Computed values

With HISS, we obtain for H interstitial defect in amorphous Ga2O3 (180-atom supercell, sample 8) (remark: a learned potential made the glass; the activation energy is too high, to judge by measurements; the highest saddle's energy is only estimated) an E_m (long-range, from the deepest site), q = +1 of 1.43 eV. Calculations on oxygen vacancy in amorphous indium–gallium–zinc oxide (In:Ga:Zn atomic ratio 4:1:1) (174-atom supercell, sample 7) with HISS (remark: a learned potential made the glass; not checked against measurements) yield an E_m (long-range, from the deepest site), q = +2 of 1.69 eV. With HSE, we obtain for oxygen vacancy in amorphous indium–gallium–zinc oxide (In:Ga:Zn atomic ratio 5:1:6) (162-atom supercell, sample 6) (remark: a learned potential made the glass; not checked against measurements) an E_m (long-range, from the deepest site), q = +2 of 1.00 eV. Calculations on a-In-Ga-Zn-O (In:Ga:Zn = 2:2:1) containing an H_i defect (168-atom supercell, sample 3) with HSE (remark: a learned potential made the glass; the activation energy is too high, to judge by measurements) yield an E_m (long-range, from the deepest site), q = +1 of 1.32 eV. Calculations on O-vacancy defect in amorphous InGaZnO4 (168-atom supercell, sample 5) with r²SCAN (remark: a learned potential made the glass; not checked against measurements; corrected for the glass's own relaxation) yield an E_m (long-range, from the deepest site), q = +2 of 1.19 eV. Calculations on an O vacancy in amorphous In-Ga-Zn oxide (In:Ga:Zn = 2:1:1) (171-atom sample no. 6) with HISS (remark: a learned potential made the glass; not checked against measurements) yield an E_m (long-range, from the deepest site), q = +2 of 1.40 eV. With HISS, we obtain for interstitial H in amorphous Ga-Zn oxide (Ga:Zn = 1:5) (150-atom sample no. 4) (remark: a learned potential made the glass; the activation energy is too high, to judge by measurements) an E_m (long-range, from the deepest site), q = +1 of 1.09 eV. Calculations on an O vacancy in amorphous In-Ga-Zn oxide (In:Ga:Zn = 3:1:1) (168-atom sample no. 6) with HSE (remark: a learned potential made the glass; not checked against measurements) yield an E_m (long-range, from the deepest site), q = +2 of 1.78 eV.